According to r2SCAN+D3(BJ)-ATM, neutral O in an interstitial position in MgZr$_3$N in #47 (30-atom host supercell, chemical potentials taken from the elemental phases) has a formation enthalpy of -5.17 eV.
According to DFT (LDA), neutral antisite Ir on the Sc sublattice in Sc$_2$IrInO$_8$ in #65 (24-atom host supercell, chemical potentials taken from the elemental phases) (remark: doubtful: it includes the strain energy of another functional's geometry) has a formation enthalpy of 6.22 eV.